DFT results

r²SCAN predicts that Hg5 La1 Sr4 (P4/mmm) has a density of states within about 0.2 eV of the Fermi level of 0.677 states/eV per atom.

LDA gives Mo1 Nb8 (I4/mmm) a density of states within about 0.2 eV of the Fermi level of 1.315 states/eV per atom.